Simulation summary

With r²SCAN, we obtain for chlorine trapped by the niobium vacancy in NbN (niobium nitride) (P$\bar{6}$m2, #187) (Cl with 6 N and 8 Nb neighbors, incl. vacancy formation, μ_Cl from HCl with H$_2$ released, μ_Nb from pure Nb) (remark: not checked against measurements) a solution energy (without zero-point energy) of 7.83 eV and a solution energy (with zero-point energy) of 7.83 eV. With PBEsol on r2SCAN geometries, we obtain for Y on Hf's site (3.0 Å into the monoclinic HfO2(010) from the electrode's outer plane; nearest its centre are Y at 0.0 Å, O at 2.2 Å and O at 2.2 Å) in a stack of m-HfO$_2$(010) between two Mo(110) contacts (5.6 extra O/nm²) (remark: atoms' shifts narrowly missed their lab check; one small model of the interface; atoms move off their sites) an initial-state Hf 4f binding-energy shift caused by the defect (one atom 3.4 Å from the defect's centre, the higher in value of 2 sorts there) of -0.03 eV, an initial-state Mo 3d binding-energy shift caused by the defect (one atom 3.4 Å from the defect's centre, the lower in value of 2 sorts there) of -0.06 eV, an initial-state Mo 3d binding-energy shift caused by the defect (one atom 3.4 Å from the defect's centre, the higher in value of 2 sorts there) of 0.07 eV, an initial-state O 1s binding-energy shift caused by the defect (one atom 3.4 Å from the defect's centre) of 0.63 eV, an initial-state Hf 4f binding-energy shift caused by the defect (one atom 3.5 Å from the defect's centre, the 3rd highest in value of 3 sorts there) of -0.10 eV and an initial-state Hf 4f binding-energy shift caused by the defect (one atom 3.5 Å from the defect's centre, the 2nd highest in value of 3 sorts there) of -0.02 eV. Calculations on Ga$_2$S$_2$Se monolayer, α-In$_2$Se$_3$ structure, sulfur-gallium-selenium-gallium-sulfur from the bottom (six-coordinated metals, centred central anion, AbCaB sequence, ferroelectric-phase cell) with HSE06 on r2SCAN+rVV10 geometries (remark: not checked against measurements) yield an energy relative to the polar form of 360.53 meV per 5-atom cell. Calculations on a Ga atom (with a share of the trapped electrons; neighbours O at 1.89, 1.91 and 2.04 Å; nearest metal Zn at 2.62 Å; 1.51 Å from the defect) at an O vacancy (charge 0; the missing O was bonded to 2 Ga and 1 Zn; nearest metals Ga at 1.5 Å, Zn at 1.8 Å, In at 2.5 Å, Ga at 3.0 Å and Zn at 3.2 Å) in amorphous InGaZnO_x (In/Ga/Zn molar ratio 2/3/1) with HSE06 on r2SCAN geometries (remark: such values missed their lab check; a learned potential made the glass; the sign means little, as η is near 1) yield a quadrupole coupling C_Q of ⁷¹Ga of -26.0 MHz and a field-gradient asymmetry η of 0.92. Calculations on a RhAl(110)/FE-Hf$_{0.5}$Zr$_{0.5}$O$_2$(001) (Pca2_1)/RhAl(110) junction at zero bias (short circuit) (8 cation planes in the ordered alloy film, lattice mismatch taken up by straining the CsCl-type RhAl, sharp-interface monodomain model, polarization relative to the cubic fluorite parent) with PBEsol with a finer k-mesh on r2SCAN+rVV10 geometries (remark: the same calculation in r2SCAN+rVV10 missed its lab check; includes any change in the interface's bonding) yield a change in the electron barrier on polarization switching (pointing away from the electrode minus toward it) of -0.61 eV. Calculations on perovskite CaTiO$_3$:Zn,Nb (1 Zn_Ti + 2 Nb_Ti per 8 f.u.) (minimum-energy configuration among those sampled, fully optimized, P1 symmetry, a ≤ b ≤ c in pseudocubic notation, monodomain, clamped-cell response at 0 K) with LDA (remark: the same calculation in r2SCAN+rVV10 missed its lab check; the cell is polar, so this may be a frozen ferroelectric's response; r2SCAN+rVV10 overestimates undoped CaTiO3's permittivity) yield a mean static permittivity of 137, a static permittivity along a of 146, a static permittivity along b of 187 and a static permittivity along c of 76.9. Calculations on a complex of Mg at the Hf position and a H interstitial in HfZrO$_4$ (HZO) (Pc, #7) (spin state with total moment 1 μB for defect charge -2 and 0 μB for defect charge -3) with HSE06 (remark: one charge is never the lowest (negative U); the pair isn't bound at some charges; one vibration describes it poorly; such values missed their lab check) yield a Huang Rhys factor (charge -2, from the geometry of charge -3) of 28, an effective phonon energy (charge -2, along the -2/-3 configuration coordinate) of 85 meV and an effective phonon energy (charge -3, along the -2/-3 configuration coordinate) of 44 meV. Calculations on parallel-aligned 2L GaSe under interlayer sliding from AbbA-BccB to AbbA-CaaC stacking (under -2% biaxial strain, stacking listed bottom to top, anions in uppercase) with r2SCAN+rVV10 (remark: not checked against measurements) yield a lattice constant (fixed at the lone layer's with this strain) of 3.676 Å, a change in the electrostatic potential step (vacuum above minus below) of 34.7 mV, a switchable 2D polarization (half the magnitude of the change in the vertical dipole per area) of 0.154 pC/m, an interlayer binding energy of 15.10 meV/Å², a sliding barrier of 12.21 meV per unit cell and a sliding barrier per area of 1.043 meV/Å². With RPBE//rev-vdW-DF2, we obtain for CH2CHC adsorbed on Al-terminated Ni2Al3(10-11) (remark: the same calculation in rev-vdW-DF2 missed its lab check) a formation energy (against CH4(g) and H2(g)) of 3.49 eV. Calculations on Sn in place of one Si atom 5.1 Å below the Si/Ti-terminated Ti5Si3(0001) surface with BEEF-vdW on rescaled rev-vdW-DF2 geometries (remark: the same calculation in rev-vdW-DF2 missed its lab check on pure metals) yield a substitution energy (Sn taken from solid α-Sn, Si returned to solid Si) of 1.69 eV. Calculations on a complex of O at the As position and Si at the Ga position in GaAs (gallium arsenide) (charge -1, spin 1/2, about Cs symmetry, nucleus: As with 4 Ga at 2.43 to 2.55 Å, 2.55 Å from the atom with the most spin, mean of 2 alike) with HSE06 (remark: this charge is never the stable one) yield a quadrupole coupling eQVzz/h of ⁷⁵As of -31.0 MHz, a field-gradient asymmetry η of 0.29, a net spin on the atom (in its Voronoi cell) of 0.031 electrons, a net s spin on the atom (in its PAW sphere) of 0.004 electrons, a net p spin on the atom (in its PAW sphere) of 0.011 electrons and a net d spin on the atom (in its PAW sphere) of 0.001 electrons. With r²SCAN, we obtain for a Zn atom (neighbours O at 1.94, 2.03, 2.04 and 2.47 Å; H at 1.60 Å; nearest metal Zn at 2.92 Å; 1.6 Å from the defect) at interstitial H (charge -1; as H on metal; nearest metals Zn at 1.6 Å, Zn at 2.0 Å, Zn at 2.4 Å, Ga at 2.5 Å and Ga at 2.9 Å) in amorphous gallium-zinc oxide (1:2 Ga:Zn) (remark: not checked against measurements; a learned potential made the glass; usually not the lowest form at this charge; includes a lasting rearrangement of the glass; without the cell's charged background, about 0.2 eV higher per unit of positive charge; with the core hole its sign may differ) an initial-state Zn 1s binding-energy shift (relative to its element's mean in the defect-free film) of 0.25 eV and an initial-state Zn 1s binding-energy shift (relative to the same atom without the defect) of 0.61 eV. With r²SCAN, we obtain for substitutional Sn on Ti sites at the (131) twin boundary of C54-TiSi$_2$ (in place of one titanium atom 1.3 Å off the boundary plane, one impurity atom per 0.73 nm², indexed with a < b < c) (remark: not checked against measurements) a segregation energy from a substitutional site in bulk TiSi2 (negative if bound) of -0.01 eV. Calculations on a complex of Mg at the In position and N at the P position in InP (indium phosphide) (charge -1, C3v symmetry, local vibrational mode: the highest of 4, mainly a stretch of Mg-N) with HSE06 at r2SCAN's lattice yield a harmonic wavenumber (64-site cell, one k-point) of 454 cm-1. With rev-vdW-DF2, we obtain for the reaction Rh(hfac)(CO)2* → Rh(hfac)(CO)* + CO* on Rh(111) precovered with 15.9 Zn per nm² (1.57 nm² cell, hfac: hexafluoroacetylacetonate) (remark: this method missed its lab check on clean surfaces' barriers; the barrier may be too high, as the path starts above the reactants' lowest state) an activation barrier from the adsorbed reactant of 0.89 eV, an energy of the transition state relative to the gas-phase reactant of -0.06 eV and an energy of the transition state less that on the clean surface, both relative to the gas of 2.92 eV. Calculations on As at the Zr position in monoclinic zirconia (spin state with total moment 1 μB for defect charge -2 and 0 μB for defect charge -3) with r²SCAN (remark: one charge is never the lowest (negative U); the same atoms are lower as another defect; the host also self-traps holes; such values missed their lab check) yield an emission width at 0 K (hole capture at charge -3) of 0.48 eV. Calculations on a complex of Ca at the La position and N at the O position in rhombohedral lanthanum aluminate (lowest-energy structure taken separately for each charge) with HSE06 (remark: not checked against measurements) yield a transition level above valence band (+3/+2) of 1.36 eV. With LAK with a full core hole on r2SCAN geometries, we obtain for an O atom (neighbours Zn at 2.03 Å (which has 4 O), In at 2.18 Å (4 O), In at 2.42 Å (5 O), In at 2.42 Å (6 O); 2.07 Å from the defect) at an O vacancy (charge +2; the missing O was bonded to 1 In and 2 Zn; nearest metals Zn at 2.0 Å, Zn at 2.1 Å, In at 2.2 Å, Zn at 3.4 Å and Zn at 3.6 Å) in amorphous indium-zinc oxide (1:1 In:Zn) (remark: such values missed their lab check; a learned potential made the glass) a shift of the onset of the O K-edge absorption (relative to the same atom without the defect) of -1.24 eV and a shift of the centroid of the O K-edge absorption (relative to the same atom without the defect) of -0.76 eV. With HISS, we obtain for W at the Hf position in HfO$_2$ (hafnium oxide) (Pca2$_1$, #29) (spin state with total moment 1 μB for defect charge +1 and 2 μB for defect charge 0) (remark: such values missed their lab check) a relaxation energy (charge +1, from the geometry of charge 0) of 1.02 eV, a Huang Rhys factor (charge +1, from the geometry of charge 0) of 19, an effective phonon energy (charge +1, along the +1/0 configuration coordinate) of 49 meV, a relaxation energy (charge 0, from the geometry of charge +1) of 1.04 eV, a Huang Rhys factor (charge 0, from the geometry of charge +1) of 19 and an effective phonon energy (charge 0, along the +1/0 configuration coordinate) of 47 meV. Calculations on m-WO$_3$(001), clean before modification, with 2.8 O nm⁻² converted to 2 Cl each (1.08 nm^2 surface supercell) with r2SCAN+rVV10 (remark: from a provisional projection) yield a mean ICOHP of the intact back bonds to O before the modification (surface W bonded to 1 Cl of the added atoms) of -6.62 eV and a mean ICOHP of the intact back bonds to O after the modification (surface W bonded to 1 Cl of the added atoms) of -6.82 eV. Calculations on SiH$_3$CH$_3$* → CH$_3$* + SiH$_3$* on I-precovered, Si-terminated NbSi$_2$(10$\bar{1}$2) (5.2 I/nm²) (cell cross-section 1.53 nm^2) with r2SCAN+rVV10//rev-vdW-DF2 (remark: the same calculation in rev-vdW-DF2 missed its lab check on clean surfaces' barriers; the surface itself rearranges; the layer rearranges into a higher form than its reference, and a lower one may exist; a lower path, on which other bonds change too, may exist) yield an energy of the transition state relative to the gas-phase reactant of 1.52 eV. With r²SCAN, we obtain for Mg diffusing interstitially in zinc-blende ZnS (F$\bar{4}$3m, #216) (path: the lowest for long-range travel, charge +2) (remark: a rival form or path lies close; not checked against measurements) a lowest principal value of the saddle's elastic dipole less the ground state's orientation average (positive if it expands the crystal) of -2.3 eV, a middle principal value of the saddle's elastic dipole less the ground state's orientation average (positive if it expands the crystal) of 3.1 eV and a highest principal value of the saddle's elastic dipole less the ground state's orientation average (positive if it expands the crystal) of 3.1 eV. Calculations on initially bare rutile SnO2(110), after replacing 4.7 O per nm² by S (1.29 nm^2 surface supercell) with HSE06//r2SCAN+rVV10 (remark: sensitive to the slab's thickness) yield a highest occupied level of the slab's upper half (relative to vacuum) of -7.51 eV and a lowest unoccupied level of the slab's upper half (relative to vacuum) of -4.98 eV. With r2SCAN-D4//ωB97X-D3(BJ), we obtain for the complex of WH$_4$Br with AlH$_2$Br formed when WH$_3$Br$_2$ and AlH$_3$ exchange ligands in the gas phase (total electron spin 1/2) (remark: not checked against measurements; strong spin-orbit coupling is left out) an enthalpy at 298 K relative to the separated reactants of -198.6 kJ/mol.